{"formula": "Zn4SeS3", "sg": "P-43m", "case": "Si on S's site, an ordered alloy", "xc": "hybrid DFT (HSE06)", "r_min(Si–Zn), charge state q = -1 [Å]": 2.34, "Si off-site displacement, q = -1 [Å]": 0.02, "r_min(Si–Zn), charge state q = -2 [Å]": 2.29, "Si off-site displacement, q = -2 [Å]": 0.02}